Computed values

LDA run on monoclinic Zr-Co-Ga compound Zr₂CoGa (010) in P2₁/m, 3.7 Å thin film finished: work function φ = 3.76 eV
PET-OMAD-S+D3(BJ) (machine-learned potential) run on InAl4GaTe3Se3 in Cm finished: K0 = 29 GPa
PBEsol run on orthorhombic Ag₂SnSiTe₄ in Fmm2, Al on the Sn site, on 1 of 4 sublattice sites finished: D(E) averaged from about 0.4 eV below to about 0.4 eV above EF = 0.215 states/eV per atom
optB88-vdW run on monoclinic tantalum molybdenum nitride (TaMoN) in Cm, (010) slab, 4.4 Å thin film (remark: doubtful: it includes the strain energy of another functional's geometry) finished: γ_surf = 2.75 J/m²
PBEsol run on tetragonal Sc-Pd-Ag compound ScPd₂Ag in P4/mmm finished: D(E) averaged from about 0.4 eV below to about 0.4 eV above EF = 0.473 states/eV per atom
r2SCAN run on tetragonal titanium nickel silicide (TiNi₂Si₃) in I4/mmm, (101) slab, 11.0 Å thin film finished: work function φ = 4.55 eV
HSEsol run on tetragonal Ta-W-Ru compound Ta₃W₂Ru (110) in P4/mmm, 9.0 Å thin film (remark: doubtful: it includes the strain energy of another functional's geometry) finished: γ_surf = 3.42 J/m²
MACE-MPA-0 (machine-learned potential) run on monoclinic Cd₂ZnS₂Te in Cm finished: average volume per atom = 27.5 Å3/atom
optB88-vdW run on monoclinic cesium silver niobium selenide (Cs₂AgNbSe₄) in C2/c, Sb on the Se site, on 1 of 16 sublattice sites finished: net spin magnetic moment per cell = 1 μB, maximum site-projected spin moment = 0.575 μB
optB86b-vdW run on hexagonal Y-Rh-Ga-Sn compound Y₃RhGa₃Sn₂ in P6̄2m finished: D(E) averaged from about 0.2 eV below to about 0.2 eV above EF = 0.345 states/eV per atom
HSE06 run on trigonal Y-Pd-Cu compound Y₃Pd₂Cu in P3̄m1 finished: D(E) averaged from about 0.4 eV below to about 0.4 eV above EF = 0.551 states/eV per atom
r2SCAN+rVV10 run on ZrTiTe4 in P2/m, Na substituting for Zr, 1 in 4 finished: D(E) averaged from about 0.4 eV below to about 0.4 eV above EF = 0.371 states/eV per atom